Calculated properties

subsurface B interstitial in Ru(10-11), 1.5 × 10¹⁴ B atoms/cm², most stable position in the 2.15–4.3 Å depth range
functional: rev-vdW-DF2
B height above the topmost atoms of the clean surface: -3.12 angstrom
shortest B–Ru distance: 2.03 angstrom
net charge on boron (Bader partitioning): -0.03 e